Computed values

Calculations on orthorhombic CuPtO₂ [#53] (temperature: 300, mass of: Pt, mass: 106.4) with Boltzmann equation in PET-OMat, on a structure that the potential relaxed and DFT didn't, with Pt's mass set to 106.4 (remark: without scattering by spins) yield a κ_L along b at 300 K (BTE, MLIP, one element's mass modified) of 20.69 W m⁻¹ K⁻¹ and a lattice thermal conductivity along the c axis at 300 K (BTE, machine-learning potential) with the atomic mass of one element changed of 24.97 W m⁻¹ K⁻¹.